First-principles data

Within r2SCAN, Be on Ga's site at the As core of the perfect 60° dislocation in GaAs [F-43m] (Burgers vector 1/2⟨110⟩, line along ⟨110⟩, glide plane (111), core structure: glide set, with a 5/7 ring and a single period, one defect per 16.0 Å of line) (remark: not checked against measurements; includes the potential of a charged line, which depends on the cell) is found to have a core-site defect level (+1/-1) above bulk Ev of 0.37 eV.